Relaxed structures from a DFT study of these cases:
- bis(N,N'-diisopropylacetamidinato)manganese adsorbed on bare Cu(111)
- the reaction Mn(iPr-amd)2 → Mn(iPr-amd)* + iPr-amd* (Mn(iPr-amd)2 = bis(N,N'-diisopropylacetamidinato)manganese) on bare Cu(111)
- the reaction Mn(iPr-amd)2 → C16H33MnN4* + H* (by C-H scission; Mn(iPr-amd)2 = bis(N,N'-diisopropylacetamidinato)manganese) on bare Cu(111)

They can include metastable forms and reference structures, such as a clean host or a free molecule. Learned potentials proposed many of the starting structures, and made any amorphous part.

A slab (C16Cu108H34MnN4, net moment 4.8 μB), relaxed in r2SCAN+rVV10 with the first 54 atoms held:
163
Lattice="13.0813 0 0 -6.5407 11.3288 0 0 0 30" pbc="T T F"
Cu 2.907 0 6
Cu 7.267 0 6
Cu 11.628 0 6
Cu 0.727 1.259 6
Cu 5.087 1.259 6
Cu 9.448 1.259 6
Cu -1.454 2.518 6
Cu 2.907 2.518 6
Cu 7.267 2.518 6
Cu 0.727 3.776 6
Cu 5.087 3.776 6
Cu 9.448 3.776 6
Cu -1.454 5.035 6
Cu 2.907 5.035 6
Cu 7.267 5.035 6
Cu -3.634 6.294 6
Cu 0.727 6.294 6
Cu 5.087 6.294 6
Cu -1.454 7.552 6
Cu 2.907 7.552 6
Cu 7.267 7.552 6
Cu -3.634 8.811 6
Cu 0.727 8.811 6
Cu 5.087 8.811 6
Cu -5.814 10.07 6
Cu -1.454 10.07 6
Cu 2.907 10.07 6
Cu 1.454 0 8.056
Cu 5.814 0 8.056
Cu 10.174 0 8.056
Cu -0.727 1.259 8.056
Cu 3.634 1.259 8.056
Cu 7.994 1.259 8.056
Cu 1.454 2.518 8.056
Cu 5.814 2.518 8.056
Cu 10.174 2.518 8.056
Cu -0.727 3.776 8.056
Cu 3.634 3.776 8.056
Cu 7.994 3.776 8.056
Cu -2.907 5.035 8.056
Cu 1.454 5.035 8.056
Cu 5.814 5.035 8.056
Cu -0.727 6.294 8.056
Cu 3.634 6.294 8.056
Cu 7.994 6.294 8.056
Cu -2.907 7.552 8.056
Cu 1.454 7.552 8.056
Cu 5.814 7.552 8.056
Cu -5.087 8.811 8.056
Cu -0.727 8.811 8.056
Cu 3.634 8.811 8.056
Cu -2.907 10.07 8.056
Cu 1.454 10.07 8.056
Cu 5.814 10.07 8.056
Cu 4.359 0 10.093
Cu 2.182 1.26 10.095
Cu 6.538 1.252 10.091
Cu 10.9 1.253 10.089
Cu 0.002 2.519 10.086
Cu 4.361 2.518 10.092
Cu 8.714 2.502 10.073
Cu -2.176 3.794 10.109
Cu 2.176 3.783 10.089
Cu 6.545 3.778 10.094
Cu -0.034 5.042 10.135
Cu 4.362 5.034 10.098
Cu 8.732 5.059 10.125
Cu 2.181 6.291 10.092
Cu 6.545 6.305 10.104
Cu -4.345 7.524 10.141
Cu 0 7.55 10.09
Cu 4.364 7.553 10.1
Cu -2.185 8.814 10.081
Cu 2.185 8.807 10.094
Cu 6.55 8.805 10.109
Cu -4.367 10.07 10.088
Cu 0.003 10.067 10.095
Cu 4.362 10.064 10.095
Cu 2.179 11.315 10.092
Cu 6.545 11.314 10.11
Cu -2.196 6.292 10.153
Cu 9.397 3.711 12.047
Cu 2.913 0.005 12.124
Cu 7.272 0 12.134
Cu 9.445 1.229 12.12
Cu 0.73 1.26 12.109
Cu 5.086 1.265 12.13
Cu 2.906 2.529 12.123
Cu 7.246 2.501 12.127
Cu 11.633 2.499 12.091
Cu 0.727 3.781 12.122
Cu 5.082 3.772 12.129
Cu 2.904 5.038 12.134
Cu 7.25 5.032 12.118
Cu 0.743 6.311 12.122
Cu 5.086 6.298 12.123
Cu -1.417 7.623 12.096
Cu 2.912 7.554 12.139
Cu -3.617 8.835 12.112
Cu 0.751 8.823 12.131
Cu 5.096 8.81 12.139
Cu -1.445 10.095 12.123
Cu 2.915 10.062 12.142
Cu 5.087 11.313 12.129
Cu 7.289 7.559 12.188
Cu -5.795 10.054 12.184
Cu -1.469 5.054 12.261
Cu -3.647 6.327 12.412
H 9.312 3.86 13.997
N -2.541 5.534 13.98
H 0.624 0.954 14.233
H -1.377 3.042 14.376
H 5.184 6.414 14.383
H 3.127 0.374 14.497
Mn -4.357 8.22 14.515
C 9.993 4.351 14.723
H -0.18 5.053 14.779
H -0.216 9.133 14.78
H 6.498 5.367 14.925
C -1.856 6.387 14.853
H -1.716 10.044 14.862
H 0.253 6.718 15.144
C 10.988 3.286 15.17
N -2.397 7.5 15.243
C 0.481 0.921 15.324
C -0.49 5.938 15.327
C 5.634 5.942 15.265
H 10.44 2.371 15.411
H 12.549 0.56 15.497
C -0.988 9.496 15.464
C 2.928 0.555 15.561
H 8.442 5.576 15.587
N -5.128 9.951 15.556
H 2.981 1.633 15.721
H 0.566 1.944 15.698
H 4.901 5.246 15.678
N 7.022 7.918 15.75
C 1.554 0.027 15.936
C 9.123 4.782 15.89
H 3.72 0.081 16.139
H -1.532 3.585 16.058
C 6.992 9.204 16.101
C -1.644 8.337 16.201
H -0.523 10.194 16.165
H 8.534 3.936 16.251
C 6.008 7.011 16.279
H -0.486 5.716 16.399
H 5.088 7.577 16.47
H 5.001 9.881 16.48
H 9.724 5.156 16.724
H -0.85 7.743 16.656
H 1.473 0.107 17.033
H -3.408 9.356 16.963
C 5.939 9.752 17.029
C -2.57 8.765 17.333
H 6.22 10.718 17.437
H 7.323 5.751 17.464
C 6.451 6.388 17.607
H -2.973 7.888 17.845
H 5.744 9.071 17.855
H 5.649 5.779 18.031
H -2.013 9.362 18.059
H 6.719 7.158 18.333

A slab (C16Cu108H34MnN4, net moment 4.6 μB), relaxed in r2SCAN+rVV10 with the first 54 atoms held:
163
Lattice="13.0813 0 0 -6.5407 11.3288 0 0 0 30" pbc="T T F"
Cu 2.907 0 6
Cu 7.267 0 6
Cu 11.628 0 6
Cu 0.727 1.259 6
Cu 5.087 1.259 6
Cu 9.448 1.259 6
Cu -1.454 2.518 6
Cu 2.907 2.518 6
Cu 7.267 2.518 6
Cu 0.727 3.776 6
Cu 5.087 3.776 6
Cu 9.448 3.776 6
Cu -1.454 5.035 6
Cu 2.907 5.035 6
Cu 7.267 5.035 6
Cu -3.634 6.294 6
Cu 0.727 6.294 6
Cu 5.087 6.294 6
Cu -1.454 7.552 6
Cu 2.907 7.552 6
Cu 7.267 7.552 6
Cu -3.634 8.811 6
Cu 0.727 8.811 6
Cu 5.087 8.811 6
Cu -5.814 10.07 6
Cu -1.454 10.07 6
Cu 2.907 10.07 6
Cu 1.454 0 8.056
Cu 5.814 0 8.056
Cu 10.174 0 8.056
Cu -0.727 1.259 8.056
Cu 3.634 1.259 8.056
Cu 7.994 1.259 8.056
Cu 1.454 2.518 8.056
Cu 5.814 2.518 8.056
Cu 10.174 2.518 8.056
Cu -0.727 3.776 8.056
Cu 3.634 3.776 8.056
Cu 7.994 3.776 8.056
Cu -2.907 5.035 8.056
Cu 1.454 5.035 8.056
Cu 5.814 5.035 8.056
Cu -0.727 6.294 8.056
Cu 3.634 6.294 8.056
Cu 7.994 6.294 8.056
Cu -2.907 7.552 8.056
Cu 1.454 7.552 8.056
Cu 5.814 7.552 8.056
Cu -5.087 8.811 8.056
Cu -0.727 8.811 8.056
Cu 3.634 8.811 8.056
Cu -2.907 10.07 8.056
Cu 1.454 10.07 8.056
Cu 5.814 10.07 8.056
Cu 0.003 0 10.088
Cu 2.184 1.258 10.089
Cu 6.532 1.263 10.088
Cu 10.901 1.255 10.084
Cu 0.015 2.537 10.142
Cu 4.356 2.521 10.09
Cu 8.716 2.516 10.092
Cu -2.181 3.785 10.089
Cu 2.151 3.776 10.143
Cu 6.54 3.776 10.093
Cu 0.01 5.008 10.136
Cu 4.355 5.033 10.09
Cu 8.719 5.038 10.086
Cu -2.166 6.31 10.138
Cu 2.17 6.293 10.092
Cu 6.54 6.294 10.089
Cu -0.026 7.54 10.133
Cu 4.365 7.549 10.092
Cu -4.36 7.552 10.09
Cu -2.164 8.781 10.149
Cu 2.179 8.805 10.083
Cu 6.544 8.812 10.093
Cu -4.356 10.067 10.093
Cu -0.006 10.069 10.088
Cu 4.363 10.062 10.082
Cu -2.184 11.327 10.088
Cu 2.176 11.323 10.083
Cu 7.264 0.019 12.107
Cu 0.742 1.234 12.109
Cu 9.429 1.25 12.112
Cu 5.084 1.265 12.136
Cu 2.912 2.509 12.118
Cu 7.257 2.52 12.133
Cu 11.604 2.507 12.081
Cu 5.086 3.776 12.128
Cu 9.432 3.777 12.107
Cu -1.462 5.029 12.139
Cu 2.921 5.044 12.117
Cu 7.254 5.034 12.128
Cu 0.735 6.288 12.139
Cu 5.095 6.291 12.128
Cu 9.427 6.289 12.113
Cu 7.259 7.549 12.128
Cu 2.914 7.551 12.107
Cu -3.648 8.808 12.121
Cu 0.739 8.824 12.078
Cu 5.091 8.808 12.131
Cu -1.465 10.091 12.112
Cu 2.922 10.077 12.108
Cu 7.267 10.061 12.138
Cu -3.634 11.324 12.135
Cu 5.089 11.31 12.104
Cu 0.718 3.792 12.457
Cu -1.449 7.53 12.453
H 11.434 2.597 14.056
H 0.922 8.707 14.052
H 0.785 1.551 14.394
H -1.507 9.761 14.393
N 0.616 3.662 14.627
H 8.403 4.769 14.621
Mn -0.363 5.652 14.625
H 3.952 6.538 14.623
N -1.343 7.649 14.622
H 11.61 1.007 14.828
H 0.751 10.299 14.823
C 11.854 2.067 14.926
H 2.933 2.459 14.9
H 9.567 3.487 14.932
H 3.814 3.984 14.882
H 8.54 7.332 14.887
H 2.791 7.822 14.931
H -3.658 8.855 14.901
C 0.504 9.239 14.921
C 0.27 2.278 15.054
C -0.993 9.031 15.051
C 1.726 4.207 15.234
C -2.453 7.105 15.23
C 3.009 3.434 15.381
C 8.916 4.218 15.415
C 3.44 7.092 15.416
C -3.734 7.88 15.383
N 1.585 5.453 15.594
N -2.313 5.86 15.589
H 11.333 2.466 15.797
H 1.025 8.839 15.792
H 8.16 3.677 15.99
H 4.197 7.633 15.99
C 9.7 5.169 16.309
C 2.655 6.144 16.312
H 3.299 3.298 16.425
H -4.019 8.017 16.428
C 0.636 1.947 16.505
C -1.357 9.362 16.503
H 1.7 1.796 16.666
H 3.364 5.401 16.694
H 8.99 5.911 16.69
H -2.42 9.517 16.665
H 0.128 1.024 16.792
H -0.844 10.282 16.792
H 0.291 2.742 17.172
H -1.978 3.789 17.221
H 1.254 7.527 17.222
H -1.015 8.563 17.168
C 10.316 4.479 17.522
C 2.04 6.836 17.524
H 9.559 3.92 18.075
H 2.799 7.394 18.076
H -2.318 5.217 18.192
H 1.592 6.1 18.195

A slab (C16Cu108H34MnN4, net moment 4.7 μB), relaxed in r2SCAN+rVV10 with the first 54 atoms held:
163
Lattice="13.0813 0 0 -6.5407 11.3288 0 0 0 30" pbc="T T F"
Cu 2.907 0 6
Cu 7.267 0 6
Cu 11.628 0 6
Cu 0.727 1.259 6
Cu 5.087 1.259 6
Cu 9.448 1.259 6
Cu -1.454 2.518 6
Cu 2.907 2.518 6
Cu 7.267 2.518 6
Cu 0.727 3.776 6
Cu 5.087 3.776 6
Cu 9.448 3.776 6
Cu -1.454 5.035 6
Cu 2.907 5.035 6
Cu 7.267 5.035 6
Cu -3.634 6.294 6
Cu 0.727 6.294 6
Cu 5.087 6.294 6
Cu -1.454 7.552 6
Cu 2.907 7.552 6
Cu 7.267 7.552 6
Cu -3.634 8.811 6
Cu 0.727 8.811 6
Cu 5.087 8.811 6
Cu -5.814 10.07 6
Cu -1.454 10.07 6
Cu 2.907 10.07 6
Cu 1.454 0 8.056
Cu 5.814 0 8.056
Cu 10.174 0 8.056
Cu -0.727 1.259 8.056
Cu 3.634 1.259 8.056
Cu 7.994 1.259 8.056
Cu 1.454 2.518 8.056
Cu 5.814 2.518 8.056
Cu 10.174 2.518 8.056
Cu -0.727 3.776 8.056
Cu 3.634 3.776 8.056
Cu 7.994 3.776 8.056
Cu -2.907 5.035 8.056
Cu 1.454 5.035 8.056
Cu 5.814 5.035 8.056
Cu -0.727 6.294 8.056
Cu 3.634 6.294 8.056
Cu 7.994 6.294 8.056
Cu -2.907 7.552 8.056
Cu 1.454 7.552 8.056
Cu 5.814 7.552 8.056
Cu -5.087 8.811 8.056
Cu -0.727 8.811 8.056
Cu 3.634 8.811 8.056
Cu -2.907 10.07 8.056
Cu 1.454 10.07 8.056
Cu 5.814 10.07 8.056
Cu 2.181 1.254 10.091
Cu 6.542 1.252 10.089
Cu 10.877 1.261 10.137
Cu -0.009 2.511 10.088
Cu 4.365 2.515 10.083
Cu 8.742 2.499 10.132
Cu -2.164 3.796 10.137
Cu 2.181 3.777 10.084
Cu 6.544 3.777 10.082
Cu -0.027 5.037 10.142
Cu 4.363 5.04 10.082
Cu 8.725 5.025 10.092
Cu -2.168 6.267 10.144
Cu 2.176 6.295 10.089
Cu 6.539 6.298 10.091
Cu -4.359 7.548 10.09
Cu -0.004 7.554 10.09
Cu 4.355 7.553 10.094
Cu -2.183 8.804 10.09
Cu 2.177 8.815 10.094
Cu 6.538 8.809 10.089
Cu -4.363 10.068 10.093
Cu 0.001 10.066 10.089
Cu 4.357 10.069 10.091
Cu -2.182 11.318 10.087
Cu 6.537 11.324 10.085
Cu 8.736 0.027 10.15
Cu 0.73 1.242 12.106
Cu 5.069 1.244 12.107
Cu -1.448 2.51 12.137
Cu 2.92 2.503 12.111
Cu 7.246 2.518 12.077
Cu 0.744 3.759 12.081
Cu 5.07 3.783 12.107
Cu 9.445 3.784 12.138
Cu 2.918 5.044 12.105
Cu 7.261 5.041 12.105
Cu 0.737 6.317 12.111
Cu 5.084 6.296 12.131
Cu 9.429 6.3 12.117
Cu -1.452 7.559 12.119
Cu 2.91 7.554 12.139
Cu 7.262 7.559 12.128
Cu -3.637 8.808 12.127
Cu 0.727 8.812 12.136
Cu 5.09 8.804 12.128
Cu -1.46 10.062 12.136
Cu 2.912 10.056 12.122
Cu 7.27 10.057 12.126
Cu -3.634 11.317 12.132
Cu 0.71 11.306 12.114
Cu 5.098 11.311 12.112
Cu 9.463 1.27 12.447
Cu -1.468 5.019 12.452
H 7.287 2.777 14.04
H 0.721 3.529 14.049
H 7.559 0.147 14.414
H 0.441 6.16 14.414
N 9.319 1.327 14.626
Mn 10.546 3.148 14.625
N -1.317 4.975 14.627
H 7.634 6.473 14.62
H -6.168 11.153 14.611
H 5.984 1.858 14.827
H 2.021 4.454 14.833
H 0.936 1.456 14.947
C 7.029 2.162 14.917
C 0.977 4.148 14.924
H -3.153 7.609 14.864
H -1.393 7.582 14.896
H 4.602 10.013 14.873
H 2.842 10.05 14.902
H 7.065 4.844 14.955
C 7.943 0.961 15.062
C 0.058 5.347 15.063
C 10.335 0.62 15.234
C -2.335 5.679 15.234
C 0.608 0.527 15.415
C 7.397 5.77 15.424
C -2.285 7.176 15.373
C 3.736 10.452 15.378
N 11.353 1.347 15.598
N 9.734 4.947 15.604
H 7.127 2.824 15.778
H 0.88 3.489 15.788
H 1.445 0.116 15.985
H 6.562 6.183 15.996
C 12.477 0.741 16.312
C 8.61 5.552 16.32
H -2.315 7.503 16.414
H 3.763 10.13 16.421
C 7.84 0.503 16.52
C 0.158 5.81 16.52
H 8.914 6.536 16.691
H -0.243 6.805 16.693
H 1.695 10.835 16.697
H 5.633 11.084 16.681
H 6.787 0.493 16.812
H 1.21 5.826 16.812
H 8.363 1.207 17.174
H -0.362 5.105 17.175
H -0.065 2.622 17.253
H 8.064 3.67 17.257
C -0.299 1.596 17.538
C 8.304 4.694 17.543
H 0.55 1.188 18.089
H 7.459 5.104 18.098
H 11.917 1.627 18.204
H 9.171 4.657 18.206

A slab (C16Cu108H34MnN4, net moment 4.5 μB), relaxed in r2SCAN+rVV10 with the first 54 atoms held:
163
Lattice="13.0813 0 0 -6.5407 11.3288 0 0 0 30" pbc="T T F"
Cu 2.907 0 6
Cu 7.267 0 6
Cu 11.628 0 6
Cu 0.727 1.259 6
Cu 5.087 1.259 6
Cu 9.448 1.259 6
Cu -1.454 2.518 6
Cu 2.907 2.518 6
Cu 7.267 2.518 6
Cu 0.727 3.776 6
Cu 5.087 3.776 6
Cu 9.448 3.776 6
Cu -1.454 5.035 6
Cu 2.907 5.035 6
Cu 7.267 5.035 6
Cu -3.634 6.294 6
Cu 0.727 6.294 6
Cu 5.087 6.294 6
Cu -1.454 7.552 6
Cu 2.907 7.552 6
Cu 7.267 7.552 6
Cu -3.634 8.811 6
Cu 0.727 8.811 6
Cu 5.087 8.811 6
Cu -5.814 10.07 6
Cu -1.454 10.07 6
Cu 2.907 10.07 6
Cu 1.454 0 8.056
Cu 5.814 0 8.056
Cu 10.174 0 8.056
Cu -0.727 1.259 8.056
Cu 3.634 1.259 8.056
Cu 7.994 1.259 8.056
Cu 1.454 2.518 8.056
Cu 5.814 2.518 8.056
Cu 10.174 2.518 8.056
Cu -0.727 3.776 8.056
Cu 3.634 3.776 8.056
Cu 7.994 3.776 8.056
Cu -2.907 5.035 8.056
Cu 1.454 5.035 8.056
Cu 5.814 5.035 8.056
Cu -0.727 6.294 8.056
Cu 3.634 6.294 8.056
Cu 7.994 6.294 8.056
Cu -2.907 7.552 8.056
Cu 1.454 7.552 8.056
Cu 5.814 7.552 8.056
Cu -5.087 8.811 8.056
Cu -0.727 8.811 8.056
Cu 3.634 8.811 8.056
Cu -2.907 10.07 8.056
Cu 1.454 10.07 8.056
Cu 5.814 10.07 8.056
Cu 2.175 1.261 10.084
Cu 6.544 1.258 10.094
Cu 10.9 1.256 10.095
Cu -0.004 2.517 10.091
Cu 4.364 2.521 10.088
Cu 8.723 2.516 10.098
Cu -2.176 3.785 10.106
Cu 2.179 3.78 10.095
Cu 6.543 3.775 10.097
Cu -0.001 5.048 10.115
Cu 4.363 5.035 10.093
Cu 8.72 5.032 10.095
Cu -2.178 6.299 10.113
Cu 2.164 6.293 10.119
Cu 6.541 6.29 10.095
Cu -0.006 7.549 10.126
Cu 4.357 7.549 10.097
Cu 8.717 7.547 10.095
Cu -2.178 8.796 10.119
Cu 2.174 8.808 10.103
Cu 6.538 8.808 10.098
Cu -4.364 10.067 10.092
Cu 0.005 10.063 10.1
Cu 4.36 10.066 10.097
Cu -2.18 11.326 10.091
Cu 2.184 11.326 10.093
Cu 6.536 11.322 10.092
Cu 2.895 0.006 12.105
Cu 7.274 0.005 12.121
Cu 0.722 1.245 12.117
Cu 5.093 1.269 12.119
Cu 9.448 1.257 12.131
Cu 2.918 2.504 12.105
Cu 7.271 2.518 12.14
Cu 11.622 2.509 12.121
Cu 0.72 3.77 12.101
Cu 5.095 3.774 12.137
Cu 9.443 3.776 12.132
Cu 2.927 5.034 12.118
Cu 7.265 5.032 12.139
Cu 5.093 6.294 12.133
Cu 9.439 6.288 12.124
Cu 7.257 7.547 12.134
Cu 2.913 7.558 12.129
Cu -3.658 8.807 12.118
Cu 5.086 8.81 12.14
Cu -1.447 10.074 12.104
Cu 2.909 10.068 12.132
Cu 7.256 10.067 12.138
Cu 5.083 11.324 12.138
Cu -1.456 5.041 12.167
Cu 0.718 6.307 12.233
Cu -1.447 7.535 12.232
Cu 0.728 8.802 12.165
H 0.562 3.957 14.177
H -1.291 9.883 14.175
H 2.985 4.883 14.279
H -3.713 8.956 14.282
H 1.841 2.81 14.661
H 10.058 3.443 14.69
H 2.295 10.397 14.689
H -2.57 11.03 14.663
C 1.312 3.722 14.949
C -2.04 10.118 14.949
H -1.334 3.097 15.044
H 4.083 6.789 15.021
Mn -0.364 6.92 15.048
H 8.274 7.05 15.015
H 0.606 10.743 15.043
C 2.273 4.877 15.145
C -2.999 8.962 15.146
H 8.6 5.327 15.177
N 1.524 6.119 15.181
N -2.25 7.72 15.181
H 3.756 8.512 15.182
C 10.766 3.238 15.5
C 1.587 10.602 15.499
C 8.801 6.307 15.614
C -2.798 6.563 15.605
C 2.071 7.276 15.606
C 3.554 7.532 15.619
H 0.757 3.525 15.868
N -1.9 5.652 15.919
N 1.173 8.188 15.916
H -1.482 10.314 15.866
H 8.424 0.213 15.973
H 10.47 2.298 15.974
H 3.494 3.575 16.349
C 3.084 4.586 16.412
C -3.808 9.252 16.414
H -4.22 10.262 16.353
C -2.303 4.382 16.51
C 1.575 9.458 16.508
H 3.915 5.269 16.565
H 8.388 6.313 16.625
H 3.965 7.527 16.631
H -4.638 8.567 16.568
H 9.758 4.48 16.9
H 2.595 9.36 16.899
H 2.427 4.636 17.285
H -3.15 9.203 17.286
H -0.353 4.067 17.406
H -0.375 9.772 17.403
C -1.401 4.091 17.706
C 0.672 9.747 17.704
H -1.655 3.131 18.159
H 0.926 10.708 18.158
H -1.508 4.873 18.46
H 0.779 8.966 18.458

A slab (C16Cu108H34MnN4, net moment 4.8 μB), relaxed in r2SCAN+rVV10 with the first 54 atoms held:
163
Lattice="13.0813 0 0 -6.5407 11.3288 0 0 0 30" pbc="T T F"
Cu 2.907 0 6
Cu 7.267 0 6
Cu 11.628 0 6
Cu 0.727 1.259 6
Cu 5.087 1.259 6
Cu 9.448 1.259 6
Cu -1.454 2.518 6
Cu 2.907 2.518 6
Cu 7.267 2.518 6
Cu 0.727 3.776 6
Cu 5.087 3.776 6
Cu 9.448 3.776 6
Cu -1.454 5.035 6
Cu 2.907 5.035 6
Cu 7.267 5.035 6
Cu -3.634 6.294 6
Cu 0.727 6.294 6
Cu 5.087 6.294 6
Cu -1.454 7.552 6
Cu 2.907 7.552 6
Cu 7.267 7.552 6
Cu -3.634 8.811 6
Cu 0.727 8.811 6
Cu 5.087 8.811 6
Cu -5.814 10.07 6
Cu -1.454 10.07 6
Cu 2.907 10.07 6
Cu 1.454 0 8.056
Cu 5.814 0 8.056
Cu 10.174 0 8.056
Cu -0.727 1.259 8.056
Cu 3.634 1.259 8.056
Cu 7.994 1.259 8.056
Cu 1.454 2.518 8.056
Cu 5.814 2.518 8.056
Cu 10.174 2.518 8.056
Cu -0.727 3.776 8.056
Cu 3.634 3.776 8.056
Cu 7.994 3.776 8.056
Cu -2.907 5.035 8.056
Cu 1.454 5.035 8.056
Cu 5.814 5.035 8.056
Cu -0.727 6.294 8.056
Cu 3.634 6.294 8.056
Cu 7.994 6.294 8.056
Cu -2.907 7.552 8.056
Cu 1.454 7.552 8.056
Cu 5.814 7.552 8.056
Cu -5.087 8.811 8.056
Cu -0.727 8.811 8.056
Cu 3.634 8.811 8.056
Cu -2.907 10.07 8.056
Cu 1.454 10.07 8.056
Cu 5.814 10.07 8.056
Cu 8.719 -0.001 10.1
Cu 2.179 1.257 10.096
Cu 6.539 1.255 10.099
Cu 10.898 1.256 10.095
Cu -0.001 2.516 10.096
Cu 4.36 2.511 10.094
Cu 8.723 2.521 10.11
Cu 2.178 3.774 10.098
Cu 6.54 3.771 10.092
Cu 10.899 3.777 10.107
Cu -0.005 5.035 10.106
Cu 4.361 5.032 10.089
Cu 8.728 5.035 10.106
Cu -2.183 6.295 10.108
Cu 2.178 6.293 10.099
Cu 6.54 6.295 10.094
Cu 8.721 7.546 10.114
Cu -0.001 7.553 10.1
Cu 4.359 7.555 10.094
Cu -2.179 8.81 10.098
Cu 2.178 8.81 10.098
Cu 6.539 8.811 10.098
Cu -4.362 10.068 10.098
Cu 0 10.07 10.096
Cu 4.358 10.069 10.098
Cu -2.181 11.327 10.099
Cu 6.538 11.328 10.092
Cu 2.908 0.004 12.134
Cu 0.727 1.25 12.129
Cu 5.086 1.256 12.142
Cu 9.448 1.25 12.132
Cu 2.909 2.512 12.133
Cu 7.26 2.51 12.136
Cu 11.625 2.512 12.122
Cu 0.726 3.77 12.127
Cu 5.081 3.769 12.121
Cu 2.911 5.031 12.124
Cu 7.266 5.03 12.102
Cu 0.726 6.297 12.133
Cu 5.077 6.293 12.118
Cu -1.452 7.552 12.14
Cu 2.908 7.554 12.134
Cu 7.254 7.556 12.135
Cu -3.627 8.818 12.126
Cu 0.727 8.815 12.136
Cu 5.08 8.812 12.139
Cu -1.448 10.073 12.135
Cu 2.905 10.066 12.138
Cu 7.263 10.074 12.127
Cu 0.725 11.326 12.139
Cu 5.088 11.323 12.133
Cu 9.448 3.778 12.168
Cu -1.464 5.037 12.155
Cu -3.63 6.288 12.176
H 7.306 7.63 14.287
H -0.077 3.733 14.404
H -3.39 8.372 14.433
H 10.025 2.004 14.482
H 0.495 6.296 14.52
H 7.573 2.423 14.65
H 5.909 5.754 14.66
H 6.058 3.992 14.779
H 1.575 3.387 14.955
H 2.128 5.861 15.062
H -4.503 9.589 15.093
C 6.342 4.938 15.244
C -4.106 8.583 15.239
C 0.558 3.606 15.293
C 7.834 5.067 15.334
N 8.483 6.238 15.329
C 7.866 7.543 15.257
H 9.199 0.709 15.369
C 9.467 1.768 15.396
N 8.661 4.032 15.445
C 1.108 6.064 15.403
C 8.233 2.648 15.514
H 0.174 2.742 15.84
Mn -2.798 5.326 15.818
H 1.117 6.959 16.031
C 0.505 4.871 16.138
H 10.135 1.943 16.245
H 5.9 4.968 16.244
H -3.551 8.553 16.182
H 6.474 8.884 16.203
H 6.039 7.192 16.426
C 6.878 7.883 16.373
N -0.867 5.145 16.514
H 7.177 1.254 16.784
C 7.479 2.304 16.798
H 6.584 2.91 16.931
H 1.107 4.689 17.038
H 7.387 7.881 17.34
H 8.13 2.463 17.66
C -1.227 5.432 17.77
N -2.53 5.623 17.901
H 7.945 5.832 18.253
H 0.587 6.182 18.632
H -3.685 7.983 18.555
C -0.234 5.516 18.897
H 8.475 4.346 19.041
H 0.198 4.534 19.103
C 8.475 5.433 19.12
C -3.18 5.969 19.148
C -3.166 7.481 19.374
H -2.143 7.863 19.402
H -0.695 5.884 19.809
H -2.666 5.489 19.993
H 7.931 5.719 20.023
H -3.66 7.746 20.312
